Simulation summary

We ran HSE06 hybrid DFT on As replacing In near the interface of Al2O3 on In-terminated InAs(001) (6.8 Å into the InAs from interface 1, the upper cation-terminated (001) face of InAs against Al2O3, at a site bonded to 4 As) (remark: one site in one model; one charge is only metastable; this method missed its lab check) and found that its transition level above valence band of InAs (+2/+1) is 0.46 eV, its transition level below conduction band of InAs (+2/+1) is -0.22 eV, its transition level above valence band of amorphous Al2O3 (+2/+1) is 2.83 eV, its transition level below conduction band of amorphous Al2O3 (+2/+1) is 2.61 eV, its transition level above valence band of InAs (+1/0) is 0.53 eV and its transition level below conduction band of InAs (+1/0) is -0.28 eV.